r²SCAN predicts that GdCu2InO4 (space group P-3m1) has a conduction-band effective mass of 0.53 m_0. r²SCAN predicts that Zr3TaC4 (space group Cmmm) has a real part of the dielectric function at 633 nm of 9.8 and an imaginary permittivity ε″ at 633 nm of 10.